Calculated properties

1. TaV2W3 intermetallic (space group No. 123), point defect Nb_W (next to 8 V and 6 W), 1 out of 12: r2SCAN-L DOS near EF (about ±0.4 eV) 0.919 states/eV per atom
2. kieserite-type H2MnSeO5, neutral point defect Mn_Se, 36-atom simulation cell, with respect to the elemental phases: PBEsol (remark: not the ground state) E_f -2.94 eV
3. lanthanum rhodium carbide LaRhC2 (space group No. 76), point defect Pd_Rh, 1 out of 8: PET-OMat-S (machine-learned potential) substitution energy 0.40 eV
4. ordered PtS0.5Se0.75Te0.75 (space group No. 6): HSE06+D3(BJ) enthalpy of formation -0.47 eV/atom
5. lithium barium gallium phosphide LiBaGaP2 (space group No. 12), (100) face, 10.8 Å thick film: HSE12 electron affinity (EA) 2.36 eV
6. K2NiF4-type Ca2SiO4 (space group No. 139), point defect Ru_Si, 1 out of 5: r²SCAN (remark: doubtful) largest atomic spin magnetic moment 1.173 μB
7. NiCu3Al intermetallic (space group No. 160): MS1 (remark: doubtful) spin polarisation of the electronic states near the Fermi level -25.05 %
8. Y6In2NO (space group Fm-3m): SOGGA DOS near EF (about ±0.4 eV) 0.487 states/eV per atom
9. Ti5Rh intermetallic (space group No. 123), point defect Mn_Ti (next to 1 Rh and 12 Ti), 1 out of 20: MS-PBEl DOS near EF (about ±0.4 eV) 1.166 states/eV per atom
10. CsTaSBr4 (space group C2), (100) surface, 16.9 Å film: PBEsol ionization energy 6.55 eV
11. zirconium titanium nitride Zr2TiN2 (space group No. 12), neutral point defect V_N (next to 2 Ti and 4 Zr), 30-atom supercell: HISS DOS near EF (about ±0.4 eV) 0.311 states/eV per atom
12. Mn2Fe3Ni5 (space group P2/m), neutral Fe vacancy (next to 3 Fe, 1 Mn and 8 Ni), 30-atom cell, from the pure elements: MACE-MPA-0 (machine-learned potential) E_f 1.57 eV
13. Li6CuB4O10 (space group No. 1), neutral point defect V_O (site 4 of 10), 42-atom supercell: PBEsol M_tot per cell 0.000 μB, largest atomic spin magnetic moment 0.000 μB
14. K2CuPbN6O12 (space group No. 69), neutral point defect V_O, 44-atom simulation cell, with respect to the elemental phases: SevenNet-l3i5 (machine-learned potential) E_f 1.97 eV
15. BaMgGaSn2 (space group I-4m2), (100) surface, 9.4 Å film: r²SCAN average nearest-neighbor distance 2.966 Å, slab thickness between the outermost nuclei 7.491 Å, smallest interatomic separation 2.798 Å
16. cesium tin zinc telluride Cs2SnZn2Te4 (space group No. 12), (010) face, 4.5 Å thick film: N12-SX computed energy band gap 2.10 eV